Q: What does r2SCAN+rVV10 give for In_6/InP(110) (clean surface) (lowest-energy structure found, unreacted with the surface) (remark: this method missed its lab check; the flat form isn't level)?
A: The energy gain per atom on clustering of isolated adatoms (positive if clustering is favorable) is 0.40 eV, the single-atom removal energy, referenced to an isolated adatom on the surface is 0.64 eV, the Eb = (E_slab + n E_atom − E_cluster/slab)/n is 2.52 eV, the fragmentation energy into adsorbed clusters of 4 and 2 atoms is 0.98 eV and the fragmentation energy into adsorbed clusters of 3 and 3 atoms is 0.89 eV.

Task: estimate the DFT-PBEsol result for the Bi_2 cluster on H-terminated 4H-SiC(0001) (one H per top-layer Si atom) (lowest-energy structure found, unreacted with the surface) (remark: the same calculation in r2SCAN+rVV10 missed its lab check; rests on an intact structure that is metastable against reacting with the surface).
Answer: energy gain per atom on clustering of isolated adatoms (positive if clustering is favorable) 1.50 eV and single-atom removal energy, referenced to an isolated adatom on the surface 3.01 eV

Q: What does RPBE give for Bi_2/NiAl(110) (clean surface) (lowest-energy structure found, unreacted with the surface) (remark: the same calculation in r2SCAN+rVV10 missed its lab check)?
A: The energy gain per atom on clustering of isolated adatoms (positive if clustering is favorable) is 0.10 eV, the single-atom removal energy, referenced to an isolated adatom on the surface is 0.20 eV and the Eb = (E_slab + n E_atom − E_cluster/slab)/n is 2.81 eV.

Task: estimate the RPBE result for a 3-atom Mn cluster on bare RuAl(110) (lowest form found, unreacted with the surface) (remark: the same calculation in r2SCAN+rVV10 missed its lab check).
Answer: energy gain per atom on clustering of isolated adatoms (positive if clustering is favorable) 0.09 eV, single-atom removal energy, referenced to an isolated adatom on the surface 0.15 eV and Eb = (E_slab + n E_atom − E_cluster/slab)/n 3.05 eV

Task: estimate the rev-vdW-DF2 result for a 3-atom Sn cluster on bare wurtzite ZnO(10-10) (lowest form found, unreacted with the surface) (remark: the same calculation in r2SCAN+rVV10 missed its lab check; rests on an intact structure that is metastable against reacting with the surface).
Answer: energy gain per atom on clustering of isolated adatoms (positive if clustering is favorable) 0.64 eV and single-atom removal energy, referenced to an isolated adatom on the surface 1.19 eV

Task: estimate the HSE06+D3(BJ)//r2SCAN+rVV10 result for a 6-atom Al cluster on α-cristobalite SiO2(101) with 2.4 OSiMe3 and 2.4 OH per nm² (lowest form found, unreacted with the surface) (remark: the same calculation in r2SCAN+rVV10 missed its lab check; may include a change of the surface itself; an atom lies within the surface; includes the cost of raising sunken adatoms to the surface; rests on an intact structure that is metastable against reacting with the surface).
Answer: energy gain per atom on clustering of isolated adatoms (positive if clustering is favorable) 1.14 eV

Task: estimate the r2SCAN+rVV10 result for a 5-atom Zn cluster on Si(111), with one CH3 on each top Si atom (lowest form found, unreacted with the surface) (remark: this method missed its lab check).
Answer: energy gain per atom on clustering of isolated adatoms (positive if clustering is favorable) 0.33 eV, single-atom removal energy, referenced to an isolated adatom on the surface 0.33 eV, energy per atom relative to the bulk metal 1.25 eV, Eb = (E_slab + n E_atom − E_cluster/slab)/n 0.44 eV and fragmentation energy into adsorbed clusters of 3 and 2 atoms 0.99 eV

Task: estimate the r2SCAN+rVV10 result for Mg6 cluster on Ti(0001) (lowest-energy structure found, unreacted with the surface) (remark: this method missed its lab check; a larger cell may hold a lower, longer shape; the slab's magnetism may be an artefact).
Answer: energy gain per atom on clustering of isolated adatoms (positive if clustering is favorable) -0.07 eV, single-atom removal energy, referenced to an isolated adatom on the surface -0.06 eV, energy per atom relative to the bulk metal -0.25 eV, Eb = (E_slab + n E_atom − E_cluster/slab)/n 2.07 eV and fragmentation energy into adsorbed clusters of 3 and 3 atoms -0.03 eV

Q: What does rev-vdW-DF2 give for Bi_4/GaAs(110) (clean surface) (lowest-energy structure found, unreacted with the surface) (remark: the same calculation in r2SCAN+rVV10 missed its lab check)?
A: The energy gain per atom on clustering of isolated adatoms (positive if clustering is favorable) is 0.75 eV, the single-atom removal energy, referenced to an isolated adatom on the surface is 1.67 eV, the Eb = (E_slab + n E_atom − E_cluster/slab)/n is 2.79 eV and the fragmentation energy into adsorbed clusters of 2 and 2 atoms is 1.82 eV.

Q: What does r2SCAN+rVV10 give for Fe6 cluster on Co(0001) (lowest-energy structure found, unreacted with the surface) (remark: this method missed its lab check)?
A: The energy gain per atom on clustering of isolated adatoms (positive if clustering is favorable) is 0.28 eV, the single-atom removal energy, referenced to an isolated adatom on the surface is 0.33 eV, the energy per atom relative to the bulk metal is 0.52 eV, the Eb = (E_slab + n E_atom − E_cluster/slab)/n is 4.37 eV, the fragmentation energy into adsorbed clusters of 4 and 2 atoms is 0.58 eV and the fragmentation energy into adsorbed clusters of 3 and 3 atoms is 0.42 eV.

Task: estimate the r2SCAN+rVV10 result for Mg_3 on TiN(111):NH, with NH in all sites of the next N layer (lowest-energy structure found, unreacted with the surface) (remark: this method missed its lab check; an idealized termination).
Answer: energy gain per atom on clustering of isolated adatoms (positive if clustering is favorable) 0.06 eV, single-atom removal energy, referenced to an isolated adatom on the surface 0.09 eV, energy per atom relative to the bulk metal 0.09 eV and Eb = (E_slab + n E_atom − E_cluster/slab)/n 1.73 eV

Task: estimate the DFT-PBEsol result for a 6-atom Nb cluster on the bare m-HfO2(-111) surface (lowest-energy structure found, unreacted with the surface) (remark: the same calculation in r2SCAN+rVV10 missed its lab check; rests on an intact structure that is metastable against reacting with the surface).
Answer: energy gain per atom on clustering of isolated adatoms (positive if clustering is favorable) 2.71 eV and single-atom removal energy, referenced to an isolated adatom on the surface 3.31 eV